[r2SCAN+rVV10] ordered W0.6Mo0.4, thin (100)-oriented layer, about 13 Å thick ({211} on the underlying cubic axes), with Ru for the outermost W: N(E) within ~0.2 eV of E_F = 0.855 states/eV per atom
[DFT (LDA)] ordered Hf0.2Ti0.8N(001) surface [Immm, no. 71], 7.6 Å film: N(E) within ~0.2 eV of E_F = 0.527 states/eV per atom
[DFT-r2SCAN] L12 TaCo3 [Pm-3m, no. 221]: N(E) within ~0.2 eV of E_F = 0.681 states/eV per atom, average band velocity magnitude at E_F = 3.090 10⁵ m/s
[DFT-PBEsol] ordered PtSn0.5Si0.5(100) surface [Pmn21, no. 31], 3.6 Å film (remark: doubtful): N(E) within ~0.2 eV of E_F = 0.621 states/eV per atom
[DFT-PBEsol] NiTe (nickel(II) telluride), thin (10-10)-oriented layer, about 10 Å thick: N(E) within ~0.2 eV of E_F = 0.587 states/eV per atom
[DFT-PBE] Li2CaSi [P4/mmm], (110) surface, 10.0 Å film (remark: doubtful): N(E) within ~0.2 eV of E_F = 0.867 states/eV per atom
[DFT-r2SCAN] ordered W0.5Mo0.5N [Pmm2, no. 25]: N(E) within ~0.2 eV of E_F = 0.516 states/eV per atom
[PW91] TaW(100) surface [C2/m, no. 12], 11.2 Å film: N(E) within ~0.2 eV of E_F = 0.940 states/eV per atom
[DFT (LDA)] Co2GaAl [P4/mmm], (110) surface, 6.0 Å film: N(E) within ~0.2 eV of E_F = 0.880 states/eV per atom
[DFT-PBE] B2 ZrRu(110) surface [Pm-3m, no. 221], 4.6 Å film: N(E) within ~0.2 eV of E_F = 0.684 states/eV per atom
[DFT-PBEsol] ordered BiTe0.5Se0.5(11-20) surface [R-3m, no. 166], 7.0 Å film: N(E) within ~0.2 eV of E_F = 0.608 states/eV per atom
[DFT-PBEsol] TiCrN2 [P4/mmm]: N(E) within ~0.2 eV of E_F = 0.410 states/eV per atom, average band velocity magnitude at E_F = 4.860 10⁵ m/s, spin polarization near the Fermi level = 7.00 %, largest on-site spin moment = 2.036 μ_B
[PBE+rVV10L] WP2 (tungsten diphosphide) [C2/m, no. 12]: N(E) within ~0.2 eV of E_F = 0.271 states/eV per atom
[DFT (LDA)] millerite (nickel(II) sulfide), (11-20) facet, 9.4 Å film (remark: doubtful): N(E) within ~0.2 eV of E_F = 0.453 states/eV per atom
[WC] dhcp La [P63/mmc], (0001) surface, 15.2 Å film: N(E) within ~0.2 eV of E_F = 1.705 states/eV per atom
[rVV10] ordered Hf0.5Ti0.5Se2 [C2/m, no. 12], free-standing 2D crystal, 1 layer: N(E) within ~0.2 eV of E_F = 0.222 states/eV per atom
[PBE+D3] ε-Cu3Sn [Pmmn]: N(E) within ~0.2 eV of E_F = 0.260 states/eV per atom
[DFT (LDA)] Janus PtSSe [P3m1], sheet, 3 layers (remark: doubtful): N(E) within ~0.2 eV of E_F = 0.160 states/eV per atom
[DFT-PBEsol] ordered Zr0.5Ti0.5Si [Pmn21, no. 31]: N(E) within ~0.2 eV of E_F = 0.296 states/eV per atom
[DFT (LDA)] NbSSe [P63mc, no. 186], free-standing 2D crystal, 2 layers: N(E) within ~0.2 eV of E_F = 0.904 states/eV per atom
[DFT-PBE] CoNiSi2(110) surface [Pmm2, no. 25], 6.6 Å film: N(E) within ~0.2 eV of E_F = 0.593 states/eV per atom, spin polarization near the Fermi level = -3.05 %
[vdW-DF-cx] MoReS4 [Cm, no. 8]: N(E) within ~0.2 eV of E_F = 0.442 states/eV per atom
[DFT-PBEsol] Ir2Pd3 [Immm], (001) surface, 13.6 Å film: N(E) within ~0.2 eV of E_F = 1.500 states/eV per atom
[rev-vdW-DF2] Hf2SSeTe2 [Pm]: N(E) within ~0.2 eV of E_F = 0.189 states/eV per atom
[DFT-PBE] Hf2S [P63/mmc], (10-10) surface, 11.7 Å film: N(E) within ~0.2 eV of E_F = 0.743 states/eV per atom
[SCAN] WGeSi, thin (110)-oriented layer, about 9 Å thick, with Pt for the outermost Ge: N(E) within ~0.2 eV of E_F = 0.606 states/eV per atom
[DFT-r2SCAN] NaAlSi(100) surface [P4/nmm, no. 129], 6.1 Å film: N(E) within ~0.2 eV of E_F = 0.260 states/eV per atom
[DFT-PBE] VSe2 (vanadium diselenide) [P-3m1, no. 164] (remark: not the ground state): N(E) within ~0.2 eV of E_F = 0.518 states/eV per atom, average band velocity magnitude at E_F = 3.556 10⁵ m/s, spin polarization near the Fermi level = -2.95 %, largest on-site spin moment = 0.825 μ_B
[DFT-PBEsol] WCoB(001) surface [Pnma, no. 62], 13.1 Å film: N(E) within ~0.2 eV of E_F = 0.577 states/eV per atom
[DFT (LDA)] TiSb2, (101) film, about 11 Å thick, with Al for the outermost Sb: N(E) within ~0.2 eV of E_F = 0.599 states/eV per atom
[DFT-PBE] NaTl-type LiZn [Fd-3m], (111) surface, 7.1 Å film (remark: doubtful): N(E) within ~0.2 eV of E_F = 0.326 states/eV per atom
[DFT-r2SCAN] TiSiGe(110) surface [F222, no. 22], 8.4 Å film: N(E) within ~0.2 eV of E_F = 0.506 states/eV per atom